Compound; System; Functional; Remark; Zn 1s binding energy shift without final-state effects, relative to the Zn average in the defect-free film [eV]; Initial-state zinc 1s core-electron binding energy minus that of the same atom without the defect [eV]
InGaZnO4 in the amorphous state; "Zn atom (bonded to 4 O; to 5 O without the defect; 2.16 Å from the defect) at an O vacancy (charge 0; the missing O was bonded to 1 In, 2 Ga and 1 Zn; nearest metals Ga at 1.5 Å, Ga at 1.7 Å, Zn at 2.2 Å, In at 2.4 Å and Ga at 3.5 Å)"; DFT (r2SCAN); "not checked against measurements; a learned potential made the glass; with the core hole its sign may differ"; 0.29; 0.56